First-principles data

BaScSbS (P4/nmm) was studied in r²SCAN+rVV10, where its modulus of elasticity in shear equals 30 GPa and its Young's modulus (Y) equals 76 GPa.